Computed values

| Crystal | Space group | Case | Functional | Remark | Result |
|---|---|---|---|---|---|
| 4H-SiC | P63mc | interstitial H next to interstitial N, 4H polytype, charge +1, spin 1/2, about Cs symmetry, nucleus: C with 4 Si at 1.85 to 1.91 Å, 3.73 Å from the atom with the most spin, mean of 2 alike | r2SCAN on HSE06 geometries | - | N↑ − N↓ in the atom's Voronoi cell 0.047 electrons |
| the reaction CCCC* → CCC* + C* on Ru/Si-terminated CsCl-type RuSi(110) | - | - | harmonic transition-state theory on RPBE//rev-vdW-DF2 | the surface itself rearranges | decadic logarithm of the forward rate coefficient in s⁻¹ at 200 °C -4.4; decadic logarithm of the forward rate coefficient in s⁻¹ at 300 °C -1.3; decadic logarithm of the forward rate coefficient in s⁻¹ at 400 °C 0.9; log10 of the reverse rate constant in s⁻¹ at 300 °C, per site at unit coverages 1.5 |
| gaseous Rh(PF3)4 | - | name: tetrakis(trifluorophosphine)rhodium | ωB97X-D3(BJ) | - | vibrational zero-point energy 1.156 eV |
| gas-phase reaction WOBr4 → WOBr3 + Br | - | - | r2SCAN-D4//PBE0-D3(BJ) | - | bond dissociation energy at 298 K (as an enthalpy) 225.9 kJ/mol |
| three-coordinated Si defect (2 × Si, 1 × O neighbors) near the interface of Si(001) with a SiO2/HfO2 stack, SiO2 next to the Si | - | 0.6 Å into the Si from interface 1, the upper (001) face of Si against SiO2, total charge 0, reaction: Si-H + H2O → Si-OH + H2 | r2SCAN+rVV10 | one path at one site in one model; the products have a lower arrangement; not checked against measurements | final-state energy EFS measured from the neutral passivated site and gas-phase H2O at infinite separation -0.01 eV |
| Cu2O(100) model of the Cu native oxide, with 5.6 bridging OH sites per nm² | - | tetrakis(dimethylamido)zirconium adsorbed, 1.43 nm² cell | r2SCAN+rVV10 | includes a rearrangement of the surface | nearest-neighbour distance from the molecule's Zr to surface O 2.20 Å; nearest-neighbour distance from the molecule's N to surface Cu 1.89 Å; nearest-neighbour distance from the molecule's N to surface H 2.36 Å; percentage elongation of the most stretched Zr-N bond of the adsorbate 17 %; adsorbate net charge from Bader analysis 0.26 e |
| baddeleyite-type hafnium(IV) oxide | - | interstitial copper, charge +2, spin 1/2, about Ci symmetry | DD-PBE0 on HSE06 geometries | - | integrated spin density summed over all Cu sites 0.62 electrons; integrated spin density summed over all Hf sites -0.01 electrons; integrated spin density summed over all O sites 0.39 electrons |
| pair of neutral Kr and Rh atoms in vacuum | - | lowest electronic state found, relative to the separate atoms | scalar-relativistic Hartree-Fock | not checked against measurements | pair potential V(r) at r = 2.2 Å 2.135 eV; pair potential V(r) at r = 2.4 Å 1.130 eV; pair potential V(r) at r = 2.6 Å 0.648 eV; pair potential V(r) at r = 2.8 Å 0.403 eV; pair potential V(r) at r = 3 Å 0.266 eV |
| OH-terminated amorphous Al2O3 (7.2 OH nm⁻²) | - | C atom (in CH3O3S; bonded to 3 H and S) of reacted MeSO3H (split into CH3O3S (on Al) and H (on O)), coverage 0.90 per nm² | PBEsol ΔSCF on r2SCAN+rVV10 geometries | its lab check passed, but had no case like this; one small patch, and a learned potential made the glass; the surface is metastable, as it has a lower form; other products may be lower | C 1s binding energy (referenced to the vacuum level of the adsorbate-free surface, calibrated to one measured line) 291.31 eV |
| clean W-terminated WC(0001) surface with an adsorbed Ta_3 cluster | - | lowest flat-lying form | r2SCAN+rVV10 | - | shortest Ta-Ta bond length in the cluster 2.62 Å; d_min(W_surf) 2.55 Å; cluster charge by Bader (QTAIM) partitioning 0.53 e; total Hirshfeld spin moment of the cluster 0.0 μ_B; adhesion energy relative to the free cluster frozen in its supported geometry (positive = bound) 13.84 eV |
| trigonal ditantalum carbide (Ta2C) | #164 | substitutional copper on the carbon site, rich limits set by the pure elements or spontaneous vacancies, ignoring other compounds | PBEsol on r2SCAN geometries | not checked against measurements | heat of solution of bulk copper at the Ta-rich limit 3.87 eV; heat of solution of bulk copper at the C-rich limit 5.87 eV |
| pair of neutral He and Ti atoms in vacuum | - | lowest electronic state found, relative to the separate atoms | scalar-relativistic PBE0 | not checked against measurements | pair potential V(r) at r = 2 Å 0.276 eV; pair potential V(r) at r = 2.2 Å 0.217 eV; pair potential V(r) at r = 2.4 Å 0.187 eV |
| non-crystalline In–Ga–Zn oxide with [In]:[Ga]:[Zn] = 1:3:6 | - | O vacancy holding one H (charge 0; as H on metal; the missing O was bonded to 4 Zn; nearest metals Zn at 2.0 Å, Zn at 2.0 Å, Zn at 2.0 Å, Zn at 2.2 Å and Zn at 3.2 Å) | HSE06 hybrid DFT | not checked against measurements; a learned potential made the glass; it may ionize in a larger cell | excess energy over the mean of the next higher and next lower charge states (positive means never the ground state) 0.63 eV |
| surface-bound Al(CH3CH(CH2)CH3)2 on NiAl (110), Al/Ni-terminated | - | - | r2SCAN+rVV10//rev-vdW-DF2 | the same calculation in rev-vdW-DF2 missed its lab check | formation energy (reference species: Al(s), CH4(g), H2(g)) 4.22 eV |
| thiospinel copper cobalt sulfide | - | r2SCAN structure | DFT (PBEsol) | - | ballistic conductance per unit area across the (001) plane 0.337 ×10¹⁵ S/m²; ballistic conductance per unit area across the (110) plane 0.363 ×10¹⁵ S/m²; ballistic conductance per unit area across the (111) plane 0.370 ×10¹⁵ S/m² |
| a 4-layer stack of BN in Ab Bc Ca Bc stacking | - | sites lettered from the bottom, anions in capitals | HSE06 on r2SCAN+rVV10 geometries | not checked against measurements | VBM at K relative to the vacuum level above -6.507 eV; VBM weight on layer 1 from the bottom 100 %; VBM weight on layer 2 from the bottom 0.00 %; VBM weight on layer 3 from the bottom 0.00 %; VBM weight on layer 4 from the bottom 0.00 %; conduction band minimum at M relative to the top vacuum level -0.976 eV |
| SiO2(101) (α-cristobalite, 4.9 F nm⁻²) | - | C atom (bonded to 3 H and N; one of 2 alike) of intact adsorbed HNMe2, coverage 0.61 per nm² | PBEsol ΔSCF on r2SCAN+rVV10 geometries | not checked against measurements | core-level C 1s binding-energy shift (relative to C bonded to 3 H and N in gaseous HNMe2) 0.88 eV |
| amorphous ternary oxide containing indium and gallium in a mole ratio of 1 to 1 | - | Ga atom (neighbours O at 1.82, 1.89, 1.98 and 2.05 Å; H at 1.66 Å; nearest metal Ga at 2.98 Å; 1.66 Å from the defect) at an O vacancy holding one H (charge +1; as H on metal; the missing O was bonded to 3 In and 1 Ga; nearest metals Ga at 1.9 Å, In at 2.2 Å, In at 2.5 Å, In at 2.8 Å and In at 3.2 Å) | HSE06 on r2SCAN geometries | such values missed their lab check; a learned potential made the glass | ⁷¹Ga quadrupole coupling constant (C_Q) -15.6 MHz; electric-field-gradient (EFG) asymmetry η 0.48 |
| Si substituting for Al at the Σ3 (112)[1-10] symmetric tilt grain boundary in L12 Al3Sc | - | substituting for Al 0.4 Å from the boundary plane, one solute atom per 1.64 nm² | r2SCAN meta-GGA | not checked against measurements | segregation energy relative to a substitutional site in bulk Al3Sc (negative = favorable segregation) -0.65 eV |
| SiH3Br adsorbed on Si-terminated C49-TiSi2(021) (axes a < c < b) | - | - | rev-vdW-DF2 | this method missed its lab check on binding energies; some starts fell apart, so it may be short-lived | free energy of adsorption with harmonic vibrational contributions at 200 °C and 10 Pa 0.85 eV; free energy of adsorption with harmonic vibrational contributions at 300 °C and 10 Pa 1.09 eV; free energy of adsorption with harmonic vibrational contributions at 400 °C and 10 Pa 1.33 eV |
| gas-phase reaction SiF3(NiPr2) → SiHF3 + iPrN=CMe2 | - | - | transition-state theory on PBE0-D3(BJ) | not checked against measurements | common logarithm of the unimolecular rate coefficient in the high-pressure limit (s⁻¹), 200 °C -16.8; common logarithm of the unimolecular rate coefficient in the high-pressure limit (s⁻¹), 300 °C -11.6; common logarithm of the unimolecular rate coefficient in the high-pressure limit (s⁻¹), 400 °C -7.9 |
| hexagonal dipalladium silicide (Pd2Si) | #189 | 0.2 at.% excess Pd | PBEsol + dilute-defect thermodynamics | the same calculation in r2SCAN missed its lab check on diffusion in compounds; a lower path may exist; may depend on the cell's size; the crystal distorts easily, so it may depend on the cell | Q_eff for c-axis diffusion via divacancies at 300 °C, E_f + Em 2.69 eV |
| MoP | P-6m2 | H trapped at a vacancy of P | RPBE on rescaled r2SCAN geometries | not checked against measurements | common logarithm of the vacancy content per matrix atom that puts half of the H in H–vacancy complexes at 100 °C -12.2; common logarithm of the vacancy content per matrix atom that puts half of the H in H–vacancy complexes at 400 °C -7.2; common logarithm of the vacancy content per matrix atom that puts half of the H in H–vacancy complexes at 800 °C -4.9 |
| sphalerite-type ZnO with Sc occupying 4.17% of the cation sublattice and compensating vacancies occupying 2.08% of it | - | stress-free, one quasi-random Zn45Sc2O48 cell | r2SCAN+rVV10 | - | a 4.551 Å |
| clean Si(111)-2×2 with adatoms | - | band of the symmetric B-H stretch of BH2 bonded to Si (one mode per cell) at the reacting site after the step BH3(g) → BH2* + H* (at an adatom and the nearest rest atom (bare Si and bare Si)), 1.5 nm² cell | DFT (PBEsol) | not checked against measurements; the product may have lower forms | IR intensity per cell with the field normal to the surface 8.2 km/mol |
| non-crystalline In–Ga–Zn oxide with [In]:[Ga]:[Zn] = 1:1:2 | - | metal atom (of those within 4 Å) whose 1s level changes most at interstitial H (charge +1) | r2SCAN meta-GGA | such values missed their lab check, which had only other elements; a learned potential made the glass; some sites include a lasting rearrangement of the glass | average absolute ¹¹⁵In quadrupole coupling constant C_Q over 4 sites occupied by In 175 MHz; ¹¹⁵In quadrupole coupling e²qQ/h (C_Q), smallest magnitude among 4 sites occupied by In 112 MHz; unsigned quadrupolar coupling C_Q of the ¹¹⁵In nucleus, greatest value among 4 sites where the species is In 228 MHz; 1σ variation over 4 In sites in the unsigned ¹¹⁵In NMR quadrupolar coupling C_Q 58 MHz |
| gallium monophosphide (GaP) | - | substitutional arsenic on the phosphorus site, neutral | r2SCAN + T-matrix and Boltzmann transport | this method missed its lab check | lattice thermal conductivity at 300 K for a defect concentration of 1 × 10¹⁷ cm⁻³ 104 W/m·K; κph (T = 300 K, n_def = 1 × 10¹⁸ cm⁻³) 103 W/m·K; lattice thermal conductivity (LTC) with 1 × 10^19 defects/cm^3 at T = 300 K 95.9 W/m·K; phononic thermal conductivity at 300 K with 1 × 10²⁰ defects per cubic centimeter 66.3 W/m·K; phononic thermal conductivity at 300 K with 1 × 10²¹ defects per cubic centimetre 31.8 W/m·K |
| amorphous In-Ga oxide (In:Ga = 3:1) | - | In atom (bonded to 6 O; 3.79 Å from the defect) at interstitial H (charge +1; as a hydroxyl; nearest metals In at 2.4 Å, Ga at 2.7 Å, In at 2.7 Å, In at 2.8 Å and In at 2.9 Å) | r2SCAN meta-GGA | not checked against measurements; a learned potential made the glass; without the cell's charged background, about 0.2 eV higher per unit of positive charge; with the core hole its sign may differ | initial-state In 1s core-level binding energy shift relative to the In average in the defect-free film 0.14 eV; In 1s binding energy shift in the initial-state approximation, relative to the same atom without the defect 0.12 eV |
| thermal atomic layer deposition of ruthenium on Ru(0001) from bis(methylcyclopentadienyl)ruthenium followed by N2O | - | doses: 10 Pa for 2 s then 100 Pa for 10 s, with 5 s purges | a mean-field microkinetic model on r2SCAN+rVV10//rev-vdW-DF2 (worse than guessing on published processes) | this model missed its lab check; the model has no sink for the precursor's carbon, so any that stays limits growth; self-limited growth | net GPC (Ru, 400 °C) 1.6 atoms/nm² |
| formation of the RuCl2⁻ product ion from gas-phase RuCl2(CO)⁻ by CO loss | - | - | ωB97M-V//ωB97X-D3(BJ) | not checked against measurements | energy change on dissociation at 0 K 1.54 eV |
| an isolated pair of neutral Te and Cs atoms | - | lowest electronic state found, relative to the separate atoms | scalar-relativistic CCSD(T) | not checked against measurements | pair potential V(r) at r = 1.4 Å 79.40 eV; pair potential V(r) at r = 1.5 Å 56.28 eV; pair potential V(r) at r = 1.6 Å 39.81 eV; pair potential V(r) at r = 1.8 Å 19.90 eV; pair potential V(r) at r = 2 Å 9.698 eV; pair potential V(r) at r = 2.2 Å 4.038 eV |
| clean TiN(100) | - | F atom (bonded to W; one of 2 alike) of intact adsorbed WF6, coverage 0.86 per nm² | RPBE ΔSCF on r2SCAN+rVV10 geometries | its lab check passed, but had no case like this | BE(F 1s) relative to the Fermi edge with single-line experimental calibration 683.72 eV |